Computed values

At the r2SCAN on HSE06 geometries level, the vacancy-H pair (v_O–H_i) in monoclinic HfO2 (charge -2, spin 1/2, on the O site with 4 Hf at a mean 2.20 Å, about C1 symmetry, nucleus: Hf with 7 O at 2.05 to 2.33 Å and 1 H at 2.49 Å, 5.67 Å from the atom with the most spin) shows a net spin on the atom (in its Voronoi cell) of 0.001 electrons.
According to DD-PBE0 on HSE06 geometries, F on C's site next to N on C's site in 4H-SiC in P63mc (4H polytype, charge -1, spin 1/2, on the hexagonal site of C and the quasi-cubic site of C, about C1 symmetry, nucleus: Si with 3 C at 1.89 to 1.94 Å, 2.97 Å from the atom with the most spin) has a net spin on the atom (in its Voronoi cell) of 0.164 electrons.
At the HSE06 level, the P-vacancy pair (P_Ge–v_Si) in zinc-blende GeSi (an ordered alloy, charge -2, spin 1/2, about Cs symmetry, nucleus: Si with 4 Ge at 2.41 to 2.47 Å, 2.47 Å from the atom with the most spin, mean of 2 alike) shows a net spin on the atom (in its Voronoi cell) of 0.073 electrons, a net s spin on the atom (in its PAW sphere) of 0.007 electrons, a net p spin on the atom (in its PAW sphere) of 0.021 electrons and a net d spin on the atom (in its PAW sphere) of 0.002 electrons.
According to r2SCAN on HSE06 geometries, substitutional Cd (Cd_Si) in diamond cubic Si (charge -1, spin 1/2, about Cs symmetry, nucleus: Si with 4 Si at 2.35 to 2.36 Å, 3.72 Å from the atom with the most spin) (remark: sensitive to the k-mesh) has a net spin on the atom (in its Voronoi cell) of 0.031 electrons.
According to PBEsol on HSE06 geometries, an As antisite on the Ga site (As_Ga) in ZB AsGa (charge +1, spin 1/2, about Td symmetry, nucleus: Ga with 4 As at 2.45 to 2.46 Å, 4.7 Å from the atom with the most spin, mean of 6 alike) has a net spin on the atom (in its Voronoi cell) of 0.000 electrons.
At the r2SCAN on HSE06 geometries level, the C-vacancy pair (C_N–v_N) in beta-N4Si3 (charge +1, spin 1/2, on the N site with 3 Si at a mean 1.74 Å and the N site with 3 Si at a mean 1.74 Å, about C1 symmetry, nucleus: Si with 3 N at 1.73 to 1.75 Å and 1 C at 1.82 Å, 1.82 Å from the atom with the most spin) (remark: this charge is never the stable one) shows a net spin on the atom (in its Voronoi cell) of 0.013 electrons.
At the r2SCAN on HSE06 geometries level, interstitial Fe in α-Al2O3 in R-3c (charge +1, spin 3/2, about Ci symmetry, nucleus: Al with 6 O at 1.84 to 1.97 Å, 3.68 Å from the atom with the most spin, mean of 2 alike) shows a net spin on the atom (in its Voronoi cell) of 0.002 electrons.
According to HSE06, a vacancy of Si next to interstitial H in alpha-quartz SiO2 in P3221 (charge 0, spin 1/2, about C1 symmetry, nucleus: Si with 4 O at 1.59 to 1.71 Å, 2.46 Å from the atom with the most spin) has a net spin on the atom (in its Voronoi cell) of 0.004 electrons, a net s spin on the atom (in its PAW sphere) of -0.001 electrons and a net d spin on the atom (in its PAW sphere) of 0.002 electrons.
At the DD-PBE0 on HSE06 geometries level, O-site F (F_O) in cubic O3Y2 (charge 0, spin 1/2, about C1 symmetry, nucleus: Y with 6 O at 2.24 to 2.37 Å, 3.72 Å from the atom with the most spin) (remark: this charge is never the stable one) shows a net spin on the atom (in its Voronoi cell) of 0.124 electrons.
According to DD-PBE0 on HSE06 geometries, F on O's site next to a vacancy of Sn in rutile SnO2 in P42/mnm (charge -2, spin 1/2, about C1 symmetry, nucleus: Sn with 6 O at 2.03 to 2.07 Å, 3.95 Å from the atom with the most spin) has a net spin on the atom (in its Voronoi cell) of 0.000 electrons.